Computed values

According to r2SCAN, Lu1 O4 W1 (P2/c) (+0.8% biaxial strain in the (010) plane) has a volume of 12 Å³ per atom.